Computed values

| crystal | symmetry | system | method | remark | result |
|---|---|---|---|---|---|
| gas-phase ion-pair formation e⁻ + GaMeBr → GaBr⁻ + CH3⁺ + e⁻ | - | - | PBE0-D3(BJ)//ωB97X-D3(BJ) | not checked against measurements | thermochemical reaction threshold ΔE(0 K) 10.53 eV |
| SiCl(CH3)3 on the (111) surface of copper | - | - | rev-vdW-DF2 | - | ΔZPE_ads 0 eV; net atoms-in-molecules (AIM) charge of the adsorbate -0.02 e; ΔΦ_ads at an area of 0.9 nm² per adsorbate -1.00 eV; highest unscaled harmonic adsorbate frequency ω_max 3030 1/cm |
| gaseous zirconium tetraiodide (ZrI4) | - | Zr atom (bonded to 4 I), isolated-molecule calculation | HSE06 ΔSCF on r²SCAN+rVV10 geometries | its lab check passed, but lacked some of these elements; its calibration, in a metal, may not carry over; less sure for a transition metal in a compound | Zr 3d5/2 binding energy (referenced to the vacuum level, calibrated to one measured line) 188.08 eV |
| Si dangling bond backed by two C and one N near the nitrided SiO₂/4H-SiC(112̄0) interface | - | 0.6 Å into the 4H-SiC from interface 1, total charge 0, reaction: Si• + H2O → Si-OH + H | r2SCAN | one path at one site in one model; an end point may not be fully relaxed; more than one step, with one saddle converged; not checked against measurements | forward reaction barrier 0.85 eV |
| polar orthorhombic (Pca21) Hf0.5Zr0.5O2 with Al on 12.5% of the cation sites and compensating vacancies on 3.12% of the O sites | - | (001) film at 0% biaxial strain, one quasi-random Hf14Zr14Al4O62 cell | r²SCAN+rVV10 | a more distorted form of the stress-free polar phase is lower | Bader charge of Al (average) 2.59 e; Bader charge of Hf (average) 2.72 e; Bader charge of Zr (average) 2.68 e; Bader charge of O (average) -1.39 e |
| diamond cubic Si | Fd-3m | Ga on Si's site, charge -1, no free-carrier scattering | PBEsol (partly with r²SCAN force constants) + T-matrix and Boltzmann transport | the same calculation in r2SCAN missed its lab check on dopants that give free carriers | defect concentration for a 10% reduction in lattice thermal conductivity at 300 K 8.6e+18 cm⁻³; defect concentration for a 50% reduction in lattice thermal conductivity at 300 K 2.2e+20 cm⁻³ |
| hydroxylated m-HfO2(-111) surface (OH coverage: 2.3 nm⁻² terminal, 2.3 nm⁻² bridging) | - | band of the bend of OH bonded to two Hf (mixed with the Hf-O stretch of OH bonded to two Hf; the 4th highest in wavenumber of 5 such; one mode per cell) at the reacting site after the step O-HfCl3* + H2O → O-HfCl2(OH)* + HCl (earlier: HfCl4 binds at O-H and loses Cl as HCl), 1.3 nm² surface cell | r²SCAN+rVV10 | not checked against measurements; the product may have lower forms | out-of-plane IR intensity per cell 3.6 km/mol |
| amorphous In-Ga oxide (In:Ga = 1:2) | - | In atom (bonded to 5 O; 2.87 Å from the defect) at interstitial H (charge +1; as a hydroxyl; nearest metals Ga at 2.5 Å, In at 2.6 Å, In at 2.6 Å, In at 2.9 Å and In at 2.9 Å) | HSE06 on r²SCAN geometries | such values missed their lab check, which had only other elements; a learned potential made the glass; includes a lasting rearrangement of the glass | indium-115 quadrupolar coupling C_Q 153 MHz |
| amorphous indium gallium zinc oxide with an atomic ratio of In:Ga:Zn = 2:2:1 | - | In atom (bonded to 5 O; 2.90 Å from the defect) at interstitial H (charge -1; as a hydroxyl; nearest metals In at 2.5 Å, In at 2.7 Å, Ga at 2.8 Å, In at 2.8 Å and In at 2.9 Å) | LAK on r²SCAN geometries | such values missed their lab check, which had only other elements; a learned potential made the glass; metals trap two of the electrons, and in HSE06 such forms are almost never as stable as charge +1 | indium-115 quadrupolar coupling C_Q -341 MHz |
| isolated neutral B–Na diatomic system | - | lowest-energy electronic solution found, head-on encounter, energy as E_CM | scalar-relativistic CCSD(T) | not checked against measurements | minimum internuclear distance at a collision energy of 1000 eV 0.2343 angstrom; minimum internuclear distance at a collision energy of 3000 eV 0.1268 angstrom |
| Mo (molybdenum) | Im-3m | free-standing 0.44 nm diameter [100] nanowire, 3-atom repeat unit | PBEsol on rescaled r²SCAN geometries | not checked against measurements; partly reconstructed from the ideal cut | excess energy with respect to bulk at 0 K 2.987 eV/atom; surface excess energy based on nominal area at 0 K 3.38 J/m2 |
| the gas-phase dissociative electron attachment e⁻ + Co(OH) → Co⁻ + OH | - | - | B2GP-PLYP-D3(BJ)//ωB97X-D3(BJ) | not checked against measurements | thermochemical reaction threshold ΔE(0 K) 2.28 eV |
| the gas-phase dissociative ionization e⁻ + CrBr → Cr⁺ + Br + 2 e⁻ | - | - | r²SCAN-D4//ωB97X-D3(BJ) | not checked against measurements; includes a large, rough spin-orbit shift | thermochemical reaction threshold ΔE(0 K) 10.64 eV |
| organosilicate glass (SiCOH) with one methyl group to three Si (modelled as Si30C10O55H30) | - | one Xe atom | r²SCAN+rVV10 | not checked against measurements; the glass is a bond-switching model | ΔE_sol (free gas → lowest-energy site, negative if exothermic, median over 5 cells) -0.28 eV; ΔE_sol with ZPE (most stable site, relative to the free gas, < 0 if bound, median of 5 cells) -0.27 eV |
| am-InGaZnO4 | - | O atom (bonded to 1 In and 2 Ga; 3.12 Å from the defect) at an O vacancy holding two H (charge +2; as one H on metal and a hydroxyl; the missing O was bonded to 2 Ga and 1 Zn; nearest metals Ga at 1.8 Å, Ga at 1.9 Å, Zn at 2.5 Å, Zn at 3.9 Å and Ga at 3.9 Å) | r2SCAN | such values missed their lab check; a learned potential made the glass | electric quadrupole coupling constant C_Q of the O-17 nucleus 5.48 MHz; quadrupolar asymmetry parameter η_Q 0.41 |
| gaseous Ir(OH)2⁻ | - | triplet, anion of: dihydroxoiridium | ωB97X-D3(BJ) | - | distance from the iridium centre to a ligand oxygen atom 1.937 angstrom; O-Ir-O bond angle 177 ° |